Calculated properties

## zinc-blende GaAs (space group F-43m), As on Ga's site next to Sn on Ga's site, charge 0, spin 1/2, about Cs symmetry, nucleus: As with 3 Ga at 2.44 to 2.45 Å and 1 As at 2.51 Å, 2.51 Å from the atom with the most spin
r²SCAN on HSE06 geometries results
remark: the isotropic part lacks core polarization; in a test radical the isotropic part was over 25% off the all-electron value
A$_{iso}$(⁷⁵As): 96.3 MHz
⁷⁵As dipolar hyperfine coupling A$_{dip}$ (A∥ = A$_{iso}$ + 2A_dip): 31.5 MHz